DFT results

Compound & Symmetry & Functional & Remark & Magnetic moment [Bohr magnetons per atom] \\
\hline
MoRu2 & C2/m & r²SCAN & - & 0.00 \\
chalcopyrite silver thiogallate & I-42d & HSE06+D3 & - & 0.00 \\
Y2SiTe & R-3m & r²SCAN & - & 0.00 \\
rhombohedral antimony triselenide & - & r²SCAN+rVV10 & - & 0.00 \\
Ag4Bi2O5 & Pnna & r²SCAN & - & 0.00 \\
antiperovskite Y3AlC & - & r²SCAN & - & 0.00 \\
TlAsO2 & Cc & r²SCAN & - & 0.00 \\
Al4SnO8 & C2/m & r²SCAN & - & 0.00 \\
Al2SiS & I-42d & r²SCAN & - & 0.00 \\
Mn4CoNi3Ge4 & Pm & r²SCAN & the magnetic order is undecided & 0.00 \\
Zn2(BO3)(OH) & P21 & r²SCAN+rVV10 & - & 0.00 \\
Fe14CoSi & Cmmm & r²SCAN & - & 2.38 \\
scandium iodide (ScI3) & R-3 & r²SCAN+rVV10 & - & 0.00 \\
RaBiO2Br & Cmcm & r²SCAN+rVV10 & - & 0.00 \\
ScVO3 & R-3 & r²SCAN+U & the magnetic order is undecided & 0.40 \\
silver lead pyrophosphate (Ag2PbP2O7) & P-1 & r²SCAN & - & 0.00 \\
LiNi3AlO5 & C2/m & r²SCAN+U & - & 0.00 \\
LiV4O10 & P1 & r²SCAN+U & the magnetic order is undecided & 0.00 \\
BaMo6Se8 Chevrel phase & - & r²SCAN & - & 0.00 \\
La2Co2Ag & P4/mbm & r²SCAN & - & 0.00 \\
Hf3Ga5 & Cmcm & r²SCAN & - & 0.00 \\
tetragonal germanium disulfide & I-42d & r²SCAN+rVV10 & - & 0.00 \\
antiperovskite rubidium auride oxide & - & r²SCAN & - & 0.00 \\
RhAu8 & I4/mmm & r²SCAN & - & 0.00 \\
Sc5Ir19P12 & P-62m & r²SCAN & - & 0.00 \\
Ga4SnO7 & Pmn21 & r²SCAN & - & 0.00 \\
MnNi3Ge2 & P63/mmc & r²SCAN & - & 0.00 \\
KCu2TaSe4 & Ama2 & r²SCAN+rVV10 & - & 0.00 \\
YNiSi3 & Cmmm & r²SCAN & - & 0.00 \\
NbZn6 & Fm-3m & r²SCAN & - & 0.19 \\
Zr3S4 & Amm2 & r²SCAN & - & 0.00 \\
Mo2SeS3 & P3m1 & r²SCAN+rVV10 & - & 0.00 \\